First-principles data

Ti(CH2)Cl3 on N/Ti-terminated TiN(100) by rev-vdW-DF2 → r_max(Ti–Cl), adsorbate-internal bonds 2.48 Å